DFT results

formula & space group & theory & result \\
\hline
Cu3VSe4 & P-43m & r2SCAN & bulk over shear modulus 1.68; longitudinal sound speed 3.65 km/s; transverse sound speed 2.10 km/s; mean sound speed 2.34 km/s; Debye temperature 249 K; minimum lattice thermal conductivity 0.56 W/(m K) \\
KYCrCl$_6$ & C2/c & r2SCAN+U+rVV10 & distance to the next valence band of its spin 0.00 eV; distance to the valence top of the other spin 2.44 eV \\
LiBa$_2$GaSe$_4$ & P2$_1$/m & r2SCAN+rVV10 & hole mass (along b) 0.25 m_e; hole mass (at 2° from the normal to the bc plane) 2.1 m_e; hole mass (at 2° from c) 5.0 m_e \\
V$_3$CoNi$_4$ & I4/mmm & r2SCAN & elastic constant (C11) 278 GPa; elastic constant (C12) 215 GPa; elastic constant (C13) 158 GPa; elastic constant (C33) 364 GPa; elastic constant (C44) 145 GPa; elastic constant (C66) 178 GPa \\
SrCaAu$_2$As$_2$ & P$\bar{3}$m1 & r2SCAN & absorption of a small sphere in water (400 to 700 nm) 11 μm²/μm³; absorption of a small sphere in water (700 to 1350 nm) 3.0 μm²/μm³ \\
CrRh$_4$ & I4/mmm & r2SCAN & nearest neighbours (Cr–Rh) 2.65 Å; nearest neighbours (Rh–Rh) 2.66 Å \\
Tl$_2$NiPt$_3$Se$_6$ & P$\bar{3}$m1 & r2SCAN & formation energy -0.49 eV/atom \\
MgHfPd$_6$ & P4/mmm & r2SCAN & resistivity times mean free path along worst axis 13.1 ×10⁻¹⁶ Ω m² \\
C$_6$H$_{14}$ClNO & P2$_1$ & r2SCAN+rVV10 & field gradient Vzz (O) -18.8 ×10²¹ V/m²; field gradient's asymmetry (O) 0.92; quadrupole coupling size (O) 11.6 MHz; highest NQR line (O) 3.12 MHz; field gradient Vzz (N) -2.39 ×10²¹ V/m²; field gradient's asymmetry (N) 0.93 \\
Sc$_6$NiGe$_2$ & P$\bar{6}$2m & r2SCAN & net magnetic moment 0.35 μB/atom \\
Rb$_3$Ac$_2$BiSe$_6$ & C2/m & HSE06 & calculated least direct gap 3.63 eV; calculated band gap with spin-orbit coupling 2.74 eV; calculated least direct gap with spin-orbit coupling 2.76 eV \\
RbPu(CO$_3$)$_2$ & C2/c & r2SCAN shifted to the HSE06 gap & refractive index at 589 nm (at 18° from c) 1.60; refractive index at 589 nm (along b) 1.69; refractive index at 589 nm (at 39° from a) 1.71 \\